Computed values

At the GGA-PBEsol level, Cs3H2F (Immm) shows a harmonic average of the effective mass of holes over crystal directions of 1.048 mₑ, a Voigt–Reuss–Hill shear modulus of 8.57 GPa, a Hill Young's modulus EH of 21.32 GPa, a Poisson's ratio (Voigt–Reuss–Hill average) of 0.243 and a polycrystalline longitudinal sound velocity of 2.505 km/s.